First-principles data

Within MACE-MPA-0 (machine-learned potential), PtNiGeSi (No. 99) is found to have a C44 of 47.25 GPa and a ν (Hill average) of 0.351. Within PBE+D3(BJ), In2Ga2Se3Te (No. 156) (remark: doubtful) is found to have a C44 of 9.26 GPa and a ν (Hill average) of 0.297. Sn4S5Te3 (R3m) was studied in PET-OMat-S (machine-learned potential), where its C44 equals 16.94 GPa, its highest Γ-point phonon frequency of the simulation cell equals 291.5 cm⁻¹, its ν (Hill average) equals 0.292, its isotropic aggregate V_P equals 3.334 km/s, its polycrystalline shear wave velocity equals 1.806 km/s and its Debye temperature (elastic) equals 196.9 K. Within DFT (PBE), TaN (No. 109) is found to have a C44 of 232.6 GPa, a ν (Hill average) of 0.199, an isotropic aggregate V_P of 6.739 km/s, a polycrystalline shear wave velocity of 4.130 km/s and a Debye temperature (elastic) of 611.6 K.